Simulation summary

When an O atom (bonded to 2 In and 1 Zn; to 3 In and 1 Zn without the defect; 3.27 Å from the defect) at interstitial H (charge -1; as a hydroxyl; nearest metals In at 2.6 Å, Ga at 2.6 Å, Ga at 3.1 Å, In at 3.3 Å and Ga at 3.4 Å) in amorphous InGaZnO<sub>4</sub> with a low mass density of 5.53 g cm⁻³ is calculated with r²SCAN (remark: not checked against measurements; a learned potential made the glass; metals trap two of the electrons, and in HSE06 such forms are almost never as stable as charge +1; without the cell's charged background, about 0.2 eV higher per unit of positive charge; with the core hole its sign may differ), the O 1s BE shift (initial state only) vs. mean O BE of the defect-free film is -0.41 eV and the initial-state chemical shift of the O 1s XPS binding energy from the same atom's defect-free value is -0.59 eV.